Calculated properties

Within HSE06 on r2SCAN geometries, H interstitial at the As-core 90° Shockley partial dislocation in cubic AlAs (aluminium arsenide) [F-43m] (Burgers vector 1/6⟨112⟩, line along ⟨110⟩, glide plane (111), core structure: glide set, with the double-period reconstruction, one defect per 16.1 Å of line) (remark: not checked against measurements; includes the potential of a charged line, which depends on the cell) is found to have an ε(-1/-2) − E_VBM,bulk at the core of 1.33 eV.

Sc substituting for Si at the 90° Si-core basal Shockley partial in hexagonal SiC (carborundum) [P63mc] (4H polytype, Burgers vector 1/3⟨1-100⟩, line along ⟨11-20⟩, glide plane (0001), core structure: glide set, with the single-period reconstruction, one defect per 12.3 Å of line) was studied in DFT-r2SCAN (remark: not checked against measurements), where its ε(+1/0) − E_VBM,bulk at the core equals 1.02 eV, its ε(0/-1) − E_VBM,bulk at the core equals 1.38 eV and its 0/-1 charge-state transition energy in the bulk crystal, away from the dislocation, referenced to the bulk valence band edge equals 0.23 eV.